Computed values

monoclinic hafnia (space group P2_1/c), F_i defect, with the pure elements as reservoirs; HSE06 (remark: a lower state may be missing; not checked against measurements); defect formation energy E^f for a mid-gap Fermi level -1.20 eV; energetically most favorable charge state, Fermi level halfway between VBM and CBM -1 e; formation energy at the VBM for charge state -1 1.65 eV
corundum (aluminum oxide), C_O defect, with the pure elements as reservoirs; r2SCAN with HSE06 band edges (remark: not checked against measurements); defect formation energy E^f for a mid-gap Fermi level 9.78 eV; energetically most favorable charge state, Fermi level halfway between VBM and CBM -1 e
rutile TiO2 (space group P42/mnm), Nb on Ti's site, with the pure elements as reservoirs; r2SCAN with HSE06 band edges (remark: not checked against measurements); defect formation energy E^f for a mid-gap Fermi level 0.21 eV; energetically most favorable charge state, Fermi level halfway between VBM and CBM 1 e
ordered In0.75Al0.25As (space group P-43m), Cl_As defect, an ordered alloy, with the pure elements as reservoirs; HSE06 (remark: not checked against measurements); defect formation energy E^f for a mid-gap Fermi level -0.23 eV; energetically most favorable charge state, Fermi level halfway between VBM and CBM 2 e; formation energy at the VBM for charge state +2 -1.26 eV; formation energy at the VBM for charge state 0 0.65 eV
indium gallium zinc oxide (space group R3m), W_In defect, with the pure elements as reservoirs; r2SCAN with HSE06 band edges (remark: not checked against measurements); defect formation energy E^f for a mid-gap Fermi level -2.00 eV; energetically most favorable charge state, Fermi level halfway between VBM and CBM 3 e
zinc-blende CdS (space group F-43m), Cr on Cd's site, with the pure elements as reservoirs; HSE06 (remark: a hybrid suits this metal reservoir poorly; not checked against measurements); defect formation energy E^f for a mid-gap Fermi level 0.18 eV; energetically most favorable charge state, Fermi level halfway between VBM and CBM 0.00 e; formation energy at the VBM for charge state +2 -0.72 eV; formation energy at the VBM for charge state +1 -0.67 eV; formation energy at the VBM for charge state 0 0.18 eV
monoclinic zirconium dioxide, S_O defect, on the 4e site with 3 Zr + 1 O neighbours at a mean 2.21 Å, in the growth that favours it most, with chemical potentials relative to the elements of -1.79 eV for S and -4.63 eV for O; r2SCAN with HSE06 band edges (remark: not checked against measurements); defect formation energy E^f for a mid-gap Fermi level 2.08 eV
cubic aluminum arsenide, Be_Al defect, with the pure elements as reservoirs; r2SCAN with HSE06 band edges (remark: not checked against measurements); defect formation energy E^f for a mid-gap Fermi level 0.96 eV; energetically most favorable charge state, Fermi level halfway between VBM and CBM -1 e
tetragonal germania, Li_i defect, with the pure elements as reservoirs; HSE06 (remark: a lower state may be missing; not checked against measurements); defect formation energy E^f for a mid-gap Fermi level -1.76 eV; energetically most favorable charge state, Fermi level halfway between VBM and CBM 1 e; formation energy at the VBM for charge state +1 -3.66 eV
2H-molybdenum disulphide (space group P6_3/mmc), As_Mo defect, with the pure elements as reservoirs; r2SCAN+rVV10 with HSE06 band edges (remark: not checked against measurements); defect formation energy E^f for a mid-gap Fermi level 5.37 eV; energetically most favorable charge state, Fermi level halfway between VBM and CBM -1 e
Y3Al5O12 garnet, P_O defect, with the pure elements as reservoirs; rev-vdW-DF2 with HSE06 band edges (remark: not checked against measurements); defect formation energy E^f for a mid-gap Fermi level 8.45 eV; energetically most favorable charge state, Fermi level halfway between VBM and CBM 1 e
rutile stannic oxide (space group P4_2/mnm), Fe_i defect, with the pure elements as reservoirs; r2SCAN with HSE06 band edges (remark: a lower state may be missing; an unsure finite-size correction; not checked against measurements); defect formation energy E^f for a mid-gap Fermi level -0.66 eV; energetically most favorable charge state, Fermi level halfway between VBM and CBM 3 e
α-aluminium fluoride (space group R-3c), Cr_i defect, with the pure elements as reservoirs; r2SCAN with HSE06 band edges (remark: a lower state may be missing; an unsure finite-size correction; not checked against measurements); defect formation energy E^f for a mid-gap Fermi level 2.01 eV; energetically most favorable charge state, Fermi level halfway between VBM and CBM 2 e
ferroelectric lithium tantalate, Ru_Ta defect, with the pure elements as reservoirs; HSE06 (remark: a hybrid suits this metal reservoir poorly; not checked against measurements); defect formation energy E^f for a mid-gap Fermi level 7.75 eV; energetically most favorable charge state, Fermi level halfway between VBM and CBM 0.00 e; formation energy at the VBM for charge state +3 4.68 eV; formation energy at the VBM for charge state +2 5.48 eV; formation energy at the VBM for charge state +1 6.47 eV; formation energy at the VBM for charge state 0 7.75 eV
B-Ta2O5 (space group C2/c), As on Ta's site, with the pure elements as reservoirs; rev-vdW-DF2 with HSE06 band edges (remark: not checked against measurements); defect formation energy E^f for a mid-gap Fermi level 6.88 eV; energetically most favorable charge state, Fermi level halfway between VBM and CBM 0.00 e
ordered PbZr0.5Ti0.5O3 (space group R3m), Al_Pb defect, on the 3a site with 9 O neighbours at a mean 2.77 Å, with the pure elements as reservoirs; HSE06 (remark: not checked against measurements); defect formation energy E^f for a mid-gap Fermi level -2.61 eV; energetically most favorable charge state, Fermi level halfway between VBM and CBM 1 e; formation energy at the VBM for charge state +1 -4.58 eV; formation energy at the VBM for charge state 0 -1.52 eV
GeSi3 (space group P-4m2), interstitial F, an ordered alloy, with the pure elements as reservoirs; r2SCAN with HSE06 band edges (remark: a lower state may be missing; not checked against measurements); defect formation energy E^f for a mid-gap Fermi level -1.91 eV; energetically most favorable charge state, Fermi level halfway between VBM and CBM 1 e
4H-silicon carbide, Se_C defect, on the 2b site with 4 Si neighbours at a mean 1.88 Å, with the pure elements as reservoirs; HSE06 (remark: not checked against measurements); defect formation energy E^f for a mid-gap Fermi level 3.40 eV; energetically most favorable charge state, Fermi level halfway between VBM and CBM 2 e; formation energy at the VBM for charge state +2 0.26 eV
monoclinic arsenic selenide (space group P2_1/c), Mg_As defect, on the 4e site with 3 Se neighbours at a mean 2.42 Å, with the pure elements as reservoirs; r2SCAN+rVV10 with HSE06 band edges (remark: not checked against measurements); defect formation energy E^f for a mid-gap Fermi level -1.55 eV; energetically most favorable charge state, Fermi level halfway between VBM and CBM -1 e
BN (space group F-43m), Ni on B's site, with the pure elements as reservoirs; HSE06 (remark: a hybrid suits this metal reservoir poorly; not checked against measurements); defect formation energy E^f for a mid-gap Fermi level 6.49 eV; energetically most favorable charge state, Fermi level halfway between VBM and CBM -1 e; formation energy at the VBM for charge state +1 6.48 eV; formation energy at the VBM for charge state 0 6.64 eV; formation energy at the VBM for charge state -1 9.38 eV; formation energy at the VBM for charge state -2 14.50 eV
sellaite (magnesium fluoride), Zr_Mg defect, with the pure elements as reservoirs; HSE06 (remark: a hybrid suits this metal reservoir poorly; not checked against measurements); defect formation energy E^f for a mid-gap Fermi level 0.22 eV; energetically most favorable charge state, Fermi level halfway between VBM and CBM 2 e; formation energy at the VBM for charge state +2 -9.25 eV; formation energy at the VBM for charge state +1 -3.91 eV; formation energy at the VBM for charge state 0 4.01 eV
calcium fluoride (space group Fm-3m), Na_Ca defect, with the pure elements as reservoirs; rev-vdW-DF2 with HSE06 band edges (remark: not checked against measurements); defect formation energy E^f for a mid-gap Fermi level 4.08 eV; energetically most favorable charge state, Fermi level halfway between VBM and CBM -1 e
α-Si3N4 (space group P31c), Pb on Si's site, on the 6c site with 4 N neighbours at a mean 1.74 Å, with the pure elements as reservoirs; HSE06 (remark: not checked against measurements); defect formation energy E^f for a mid-gap Fermi level 7.11 eV; energetically most favorable charge state, Fermi level halfway between VBM and CBM 0.00 e; formation energy at the VBM for charge state 0 7.11 eV; formation energy at the VBM for charge state -2 13.83 eV
zincblende gallium antimonide, B_i defect, with the pure elements as reservoirs; rev-vdW-DF2 with HSE06 band edges (remark: an unsure finite-size correction; a lower state may be missing; the guest may have taken a host atom's site; not checked against measurements); defect formation energy E^f for a mid-gap Fermi level 3.20 eV; energetically most favorable charge state, Fermi level halfway between VBM and CBM 1 e
ordered InAs0.25P0.75 (space group P-43m), Sb_P defect, an ordered alloy, with the pure elements as reservoirs; rev-vdW-DF2 with HSE06 band edges (remark: not checked against measurements); defect formation energy E^f for a mid-gap Fermi level 0.68 eV; energetically most favorable charge state, Fermi level halfway between VBM and CBM 0.00 e
2H-WSe2 (space group P63/mmc), interstitial Cl, with the pure elements as reservoirs; r2SCAN+rVV10 with HSE06 band edges (remark: a lower state may be missing; not converged with the cell's size; not checked against measurements); defect formation energy E^f for a mid-gap Fermi level 1.99 eV; energetically most favorable charge state, Fermi level halfway between VBM and CBM -1 e
InAl7N8 (space group Cm), P on In's site, an ordered alloy, with the pure elements as reservoirs; rev-vdW-DF2 with HSE06 band edges (remark: not checked against measurements); defect formation energy E^f for a mid-gap Fermi level -1.48 eV; energetically most favorable charge state, Fermi level halfway between VBM and CBM 2 e
2H-MoTe2 (space group P63/mmc), Al on Mo's site, with the pure elements as reservoirs; r2SCAN+rVV10 with HSE06 band edges (remark: not checked against measurements); defect formation energy E^f for a mid-gap Fermi level 2.11 eV; energetically most favorable charge state, Fermi level halfway between VBM and CBM -1 e
β-gallium(III) oxide, Au_Ga defect, on the 4i site with 6 O neighbours at a mean 2.00 Å, with the pure elements as reservoirs; HSE06 (remark: not checked against measurements); defect formation energy E^f for a mid-gap Fermi level 6.86 eV; energetically most favorable charge state, Fermi level halfway between VBM and CBM 0.00 e; formation energy at the VBM for charge state +2 3.46 eV; formation energy at the VBM for charge state +1 4.84 eV; formation energy at the VBM for charge state 0 6.86 eV; formation energy at the VBM for charge state -1 10.11 eV
zincblende gallium(III) arsenide, Bi_Ga defect, with the pure elements as reservoirs; r2SCAN with HSE06 band edges (remark: not checked against measurements); defect formation energy E^f for a mid-gap Fermi level 2.57 eV; energetically most favorable charge state, Fermi level halfway between VBM and CBM 1 e
sinoite (disilicon dinitride oxide), C_N defect, with the pure elements as reservoirs; r2SCAN with HSE06 band edges (remark: not checked against measurements); defect formation energy E^f for a mid-gap Fermi level 3.28 eV; energetically most favorable charge state, Fermi level halfway between VBM and CBM -1 e
cubic indium(III) phosphide (space group F-43m), K_i defect, with the pure elements as reservoirs; r2SCAN+rVV10 with HSE06 band edges (remark: a lower state may be missing; not checked against measurements); defect formation energy E^f for a mid-gap Fermi level 1.38 eV; energetically most favorable charge state, Fermi level halfway between VBM and CBM 1 e